At the r2SCAN level, Pt5Si2 (P4/mmm) shows an enthalpy of formation of -0.51 eV/atom. At the r2SCAN level, the (103) facet of Pd₁₃B₂ (No. 2) shows a surface formation energy of 1.59 J/m2.